1. CoCl2(10-14) plus one CoCl2 unit, reaction Co* + 2 Cl* + 2 THF(g) → CoCl2(THF)2(g) at the added Co atom (originally bonded to 4 Cl), lateral cell area of 1.49 nm²: RPBE//r2SCAN+rVV10 (remark: not checked against measurements; its electronic state is in doubt) overall reaction energy per atom removed -0.52 eV
2. MoCl5 adsorbed on aminated monoclinic HfO2(001), with 3.8 bridging NH2 and 3.8 bridging OH per nm², coverage 0.95 per nm², intact: r2SCAN+rVV10 (remark: partly dissociated, with a bond stretched by over 18%; the surface is metastable, as it has a lower form) Bader charge on the adsorbate (net, positive for electron loss) -0.40 e, vacuum level shift upon adsorption 1.51 eV, adsorbate spin magnetic moment from Hirshfeld partitioning (absolute value) 0.94 μB
3. an extra N atom in amorphous TiN, in one cell, at the highest saddle of the easiest endless path, with nearby atoms N 1.40, Ti 2.01, Ti 2.04, Ti 2.54 Å away, without zero-point energy: RPBE on rescaled r2SCAN geometries (remark: not checked against measurements; exchange with the host's own atoms wasn't searched, and may be easier; for H in metallic glasses such barriers are mostly above the measured ones; a learned potential made the glass) energy barrier to permeation per permeating atom measured from gas-phase N2 1.93 eV, diffusivity activation energy (E_a) 3.45 eV
4. amorphous In-Ga-Zn-O (In:Ga:Zn = 1:1:2), H atom (of a hydroxyl; nearest O at 0.966 and 2.97 Å; its O has Zn at 2.04 Å (which has 4 O), Zn at 2.07 Å (4 O), In at 2.36 Å (5 O)) at an O vacancy holding two H (charge +2; as one H on metal and a hydroxyl; the missing O was bonded to 1 In, 1 Ga and 2 Zn; nearest metals Zn at 2.0 Å, Zn at 2.0 Å, In at 2.2 Å, Ga at 2.4 Å and Zn at 3.4 Å): LAK on r2SCAN geometries (remark: such values missed their lab check, which had only other elements; a learned potential made the glass) C_Q (e²qQ/h) of ²H 0.308 MHz, asymmetry parameter η of the electric field gradient tensor 0.01
5. OH-terminated anatase TiO2(001) (4.7 terminal OH nm⁻²), surface Ti atom (bonded to 5 O, and to F of the adsorbate; 1.6 Å below the adsorbate-free surface's top heavy atom) beside intact adsorbed XeF2, adsorption density 0.78 nm⁻²: r2SCAN+rVV10 (remark: the real surface's full reconstruction is left out; at best metastable, as a reacted form is lower) smallest bond length d(Ti–O) 1.82 Å, longest Ti–O bond 1.94 Å, bond length between surface Ti and adsorbate F 2.48 Å
6. joint attack of HF and H3O⁺ on SiF3-OHf(OH)3 (a cluster representing hafnium silicate) that breaks the Si–O bond in water, 1 M pre-complexed etchant, +3 explicit H2O, associative route: ωB97M-V/SMD//B3LYP-D4 (remark: this method missed its lab check; includes the metal's uptake of water; the metal may hold too few waters; forms with a further bridge, which can be much lower, were left out) relative electronic energy of intermediate 3 (adduct, separated reactants as zero) -182.1 kJ mol⁻¹, electronic energy of the fourth transition state relative to the separated reactants (Si-O breaks and H transfer) -148.4 kJ/mol, ΔE_elec of the product complex vs. separated reactants -169.6 kJ mol⁻¹
7. rhombohedral BaTiO3 [R3m], substitutional Zr impurity at the Ti site (Zr(Ti)): HSE06 hybrid DFT (remark: this charge state isn't settled) minimum Zr–O interatomic distance in charge state +1 2.03 Å, off-center displacement of Zr (charge state +1) 0.19 Å, minimum Zr–O interatomic distance in charge state 0 2.04 Å, off-center displacement of Zr (charge state 0) 0.18 Å
8. α-cristobalite SiO2(101) with a single-silanol surface concentration of 4.9 × 10¹⁴ cm⁻², reaction Zr-O-H* + Zr(NMe2)4 → Zr-O-Zr(NMe2)3* + HNMe2 (next cycle's ligand exchange; following O-H* + ZrCl4 → O-ZrCl3* + HCl and then O-ZrCl3* + H2O → O-ZrCl2(OH)* + HCl and then O-ZrCl2(OH)* + H2O → O-ZrCl(OH)2* + HCl and then O-ZrCl(OH)2* + H2O → O-Zr(OH)3* + HCl; the grafted Zr is bonded to one O and one OH of the surface), periodic cell with a 1.63 nm² cross section: rev-vdW-DF2//r2SCAN+rVV10 (remark: not checked against measurements) reactant adsorption energy (negative if bound) -1.84 eV, energy of the separated products relative to the separated reactants -1.44 eV, E(separated products) − E(separated reactants) at the best site found -1.64 eV, energy of the adsorbed products relative to the separated reactants, prior to desorption -2.72 eV, E_des of the gas-phase product 1.28 eV
9. the second transition state in the aqueous cleavage of the Ge-Ge bond of Ge(OH)3-GeH3 (a cluster model of germanium) by acid hydrolysis with H3O⁺, 3 further explicit waters, etchant at 1 mol/L, associative path; at this point: Ge-Ge breaks and 2 H transfers: B3LYP-D4/C-PCM Ge–Ge_LG distance (LG: leaving group) 3.498 Å, imaginary-mode frequency ν_i (magnitude) 76 cm⁻¹
10. amorphous In-Ga-Zn-O (In:Ga:Zn = 10:1:1), In atom (bonded to 6 O; to 5 O without the defect; 2.31 Å from the defect) at interstitial H (charge -1; as a hydroxyl; nearest metals In at 2.3 Å, Zn at 2.4 Å, In at 2.5 Å, In at 2.7 Å and In at 2.9 Å): r2SCAN meta-GGA (remark: not checked against measurements; a learned potential made the glass; it may ionize in a larger cell; metals trap two of the electrons, and in HSE06 such forms are almost never as stable as charge +1; includes a lasting rearrangement of the glass; without the cell's charged background, about 0.2 eV higher per unit of positive charge; with the core hole its sign may differ) In 1s XPS binding energy shift (initial-state approximation) referenced to the mean of all In sites in the defect-free film 0.31 eV, initial-state ΔBE(In 1s) vs. the same atom without the defect 0.32 eV
11. reaction AlCpCl* → Al(Cp)* + Cl* on Al/Cu-terminated η2-CuAl(001) (axes b < c < a): harmonic transition-state theory on r2SCAN+rVV10//rev-vdW-DF2 (remark: the same calculation in rev-vdW-DF2 missed its lab check on barriers) log₁₀ of the forward rate constant k_f (s⁻¹) at 200 °C 8.6, log₁₀ of the forward rate constant k_f (s⁻¹) at 300 °C 9.3, log₁₀ of the forward rate constant k_f (s⁻¹) at 400 °C 9.8, log10(k_rev/s⁻¹) at 300 °C, per site at unit coverages 11.4
12. monolayer GaS on a polar monolayer of α-In2Se3-type Ga2Te3, 2×2 on √3×√3 cells, rotated by 30°, the polar layer strained to fit, the polar layer's dipole away from GaS, which lies on its sixfold side: HSE06 on r2SCAN+rVV10 geometries (remark: not checked against measurements) valence band maximum relative to the vacuum above (at 0.47 of the way from Γ to K in the supercell's folded zone) -5.591 eV, VBM weight on layer 1 from the bottom 100 %, VBM weight on layer 2 from the bottom 0.00 %, CBM vs. the upper vacuum level, at the folded-zone M point of the supercell -4.796 eV, proportion of the conduction-band-edge state localised in layer 1 from the bottom 99 %, proportion of the conduction-band-edge state localised in layer 2 from the bottom 1 %
13. La at the Mo Σ3 (111) symmetric tilt GB with [1-10] tilt axis (bcc), replacing Mo at the most compressed boundary site, coverage of one solute atom per 0.69 nm²: r2SCAN meta-GGA (remark: this method missed its lab check) ΔE_seg (bulk Mo substitutional reference, negative = exothermic segregation) -0.31 eV
14. α-quartz GeO2, substitutional Mg impurity at the Ge site (Mg(Ge)), charge -1, spin 1/2, about C2 symmetry, nucleus: Ge with 4 O at 1.73 to 1.74 Å, 4.43 Å from the atom with the most spin, mean of 2 alike: PBEsol on HSE06 geometries nuclear quadrupole coupling constant C_Q of ⁷³Ge 8.38 MHz, spin density integrated over the atom's Voronoi cell 0.000 electrons
15. S-covered Au(100) at a coverage of 8.9 S atoms/nm², starting from the clean surface, lateral cell area of 1.34 nm²: rev-vdW-DF2//r2SCAN+rVV10 (remark: a rebuilt layer, which a real surface needn't reach; r2SCAN+rVV10 missed its lab check on level shifts) electronic work function 5.79 eV, work function change relative to the unmodified surface 0.49 eV
16. In transport along the Σ11 (113)/[1-10] symmetric tilt grain boundary in face-centred cubic Rh: DFT (PBEsol) (remark: the same calculation in r2SCAN missed its lab check) energy penalty for substitutional occupancy by In relative to its most stable state there 0.00 eV, energy difference between the substitutional In–vacancy pair on Rh sites and the most stable state of In there 1.13 eV
17. Bi_3/4H-SiC(0001) with each topmost Si atom capped by one H, no chemical reaction with the support: DFT (PBEsol) (remark: the same calculation in r2SCAN+rVV10 missed its lab check) flat-lying to heaped or upright conversion energy 0.05 eV
18. reaction Mo((CH3)3CNH)((CH3)3CN)(NH2)* → Mo((CH3)3CNH2)((CH3)3CN)(NH)* on Mo/N-terminated β-Mo2N(001): harmonic transition-state theory on RPBE//rev-vdW-DF2 300 °C reverse rate constant, log10(k/s⁻¹) 8.6
19. amorphous In-Ga-Zn-O (In:Ga:Zn = 2:1:3), Ga atom (neighbours O at 1.79, 1.84, 1.88 and 1.88 Å; nearest metal Zn at 2.87 Å), pristine structure from quench run 4: LAK ΔSCF on r2SCAN geometries (remark: not checked against measurements; a learned potential made the glass) ΔE_B(Ga 2p) with respect to the pristine-film Ga average -0.01 eV
20. Cu2Al3 [P-3m1], isolated [10-10] nanowire with a diameter of 0.99 nm, made, 38 atoms per unit cell, composition Al22Cu16: PBEsol on rescaled r2SCAN geometries (remark: not checked against measurements; run without spin, though it may be magnetic) E − E_bulk per atom (0 K, μ of excess atoms set to that of metallic Cu) 0.554 eV/atom, 0 K surface excess energy per nominal area with a metallic Cu reservoir for off-stoichiometric atoms 1.52 J/m^2
21. the reaction Al(CH3)2Cl* → Al(CH3)Cl* + CH3* on Al-terminated RuAl(100) precovered with 6.5 CH3 per nm², 1.07 nm² cell: optB88-vdW//rev-vdW-DF2 (remark: the same calculation in rev-vdW-DF2 missed its lab check on clean surfaces' barriers; the saddle has no imaginary mode on a rigid slab; the layer rearranges into a higher form than its reference, and a lower one may exist; it binds differently on the clean surface) ΔE_TS relative to the clean surface (gas-phase reference for both) 1.85 eV
22. amorphous In-Ga oxide (In:Ga = 1:2), In atom (bonded to 5 O; 2.81 Å from the defect) at interstitial H (charge -1; as a hydroxyl; nearest metals Ga at 2.5 Å, Ga at 2.5 Å, Ga at 2.5 Å, Ga at 2.6 Å and In at 2.8 Å): HSE06 on r2SCAN geometries (remark: such values missed their lab check, which had only other elements; a learned potential made the glass; metals trap two of the electrons, and in HSE06 such forms are almost never as stable as charge +1; includes a lasting rearrangement of the glass; the sign means little, as η is near 1) C_Q(¹¹⁵In) 315 MHz
23. dissociation of adsorbed C2H6 into C2H5* and H* on Al-terminated Ni2Al3(10-11): harmonic transition-state theory on rev-vdW-DF2 (remark: this method missed its lab check on barriers) log₁₀ of the forward rate constant k_f (s⁻¹) at 200 °C 1.4, log₁₀ of the forward rate constant k_f (s⁻¹) at 300 °C 3.1, log₁₀ of the forward rate constant k_f (s⁻¹) at 400 °C 4.2, log10(k_rev/s⁻¹) at 300 °C, per site at unit coverages -0.2, log10 of the reactive sticking probability at 300 °C -8.8
24. the reaction RuCp2* + O* → Ru(cyclo[CCHCHCHCH])(Cp)* + OH* on Ru(0001) precovered with 10.1 O per nm², 1.59 nm² cell: harmonic transition-state theory on rev-vdW-DF2 (remark: this method missed its lab check on clean surfaces' barriers; the barrier may be too high, as the path starts above the reactants' lowest state; may be too fast, as any rise to the separated fragments isn't counted) log10 of the forward rate constant in s⁻¹ at 200 °C, per site at unit coverages -1.4, log10 of the forward rate constant in s⁻¹ at 300 °C, per site at unit coverages 1.0, log10 of the forward rate constant in s⁻¹ at 400 °C, per site at unit coverages 2.7
25. Si [Fd-3m], Na interstitial at the 90° Shockley partial dislocation, Burgers vector 1/6⟨112⟩, line along ⟨110⟩, glide plane (111), core structure: glide set, with the single-period reconstruction, one defect per 15.4 Å of line: HSE06 on r2SCAN geometries (remark: the same calculation in r2SCAN missed its lab check; the clean core has a lower form, which was corrected for) binding energy to the dislocation in charge state +1 (positive = attractive) 1.31 eV
26. MFM capacitor at 0 V (ferroelectric: Pca21 Hf0.5Zr0.5O2 (111), both electrodes: Pt (111)), 6 cation planes thick, ordered alloy, fcc Pt strained to fit the film, abrupt single-domain model, polarization counted from cubic fluorite, with 1/2 H added for each outermost cation at its top interface, polarized toward the top interface: RPBE on r2SCAN+rVV10 geometries (remark: not checked against measurements; an electrode reconstructed; an electrode reconstructed in the reference capacitor) Φ_n(top interface) − Φ_n(stoichiometric top interface) -0.23 eV
27. amorphous ternary oxide containing indium and zinc in a mole ratio of 1 to 2, H atom (of a hydroxyl; nearest O at 0.980 and 1.80 Å; its O has Zn at 1.99 Å (which has 4 O), In at 2.23 Å (6 O), In at 2.35 Å (5 O)) at interstitial H (charge -1; as a hydroxyl; nearest metals Zn at 2.2 Å, Zn at 2.2 Å, Zn at 2.6 Å, In at 2.7 Å and In at 2.9 Å): HSE06 on r2SCAN geometries (remark: such values missed their lab check, which had only other elements; a learned potential made the glass; it may ionize in a larger cell; metals trap two of the electrons, and in HSE06 such forms are almost never as stable as charge +1) C_Q (e²qQ/h) of ²H 0.242 MHz, asymmetry parameter η of the electric field gradient tensor 0.09
28. AlN, H–Li defect pair (H(i)–Li(Al)), charge +1, spin 1, about Cs symmetry, nucleus: Li with 4 N at 1.90 to 2.16 Å, 1 H at 1.91 Å and 3 Al at 2.50 to 2.54 Å, part of the defect, 2.03 Å from the atom with the most spin: r2SCAN on HSE06 geometries (remark: the ground state is unsure) isotropic hyperfine constant a(⁷Li) 2.44 MHz, anisotropic ⁷Li hyperfine constant b (A∥ = a + 2b) 2.15 MHz, ⁷Li quadrupolar coupling constant C_Q 0.24 MHz, spin density integrated over the atom's Voronoi cell 0.076 electrons
29. Co impurity at a coherent Ir(111)–Ru(0001) interface, areal solute density 1/0.77 nm⁻², commensurate 1:1 surface cells, θ = 0°, ε(Ru) = 0.5%, 0.5%: RPBE (remark: not checked against measurements; an idealized interface, with no sites tried inside the Ru) minimum segregation energy over all sites, relative to a substitutional site in bulk Ir (negative if bound) 0.01 eV
30. clean Ti(0001) single-crystal surface, ordered monolayer of the phosphonic acid C18H39O3P (R-PO(OH)2 → RPO3H* + ½ H2, R = octadecyl), 3.85 molecules per square nanometre, with 2 in the computational cell: rev-vdW-DF2 (remark: this kind of calculation missed its lab check; r2SCAN+rVV10's magnetism here may be an artefact; a packing that reacted further is lower, so the layer may not last; without spin, though the layer may be magnetic) film thickness from the topmost atom of the uncoated substrate to the topmost atom of the monolayer, ignoring hydrogen 18.0 Å
31. H_O (one H on an O site) in amorphous In-Mg-Zn oxide with In:Mg:Zn = 3:1:2, H bound to Zn/In at 1.69/1.86 Å, q = -1, no O closer to H than the one at 2.70 Å: r2SCAN meta-GGA (remark: a learned potential made the glass; this method's wavenumbers just missed their lab check) highest harmonic vibrational frequency of H 1569 cm⁻¹, Bader net charge on hydrogen -0.47 e
32. amorphous In-Ga-Zn-O (In:Ga:Zn = 3:2:1), Zn atom (bonded to 5 O at 1.92 to 2.46 Å), pristine structure from quench run 4: LAK on r2SCAN geometries (remark: such values missed their lab check; a learned potential made the glass) C_Q(⁶⁷Zn) -27.7 MHz